Calculated properties

## MoLuN3 (space group Cmcm, No. 63)
GGA-PBEsol results
bulk modulus: 161 GPa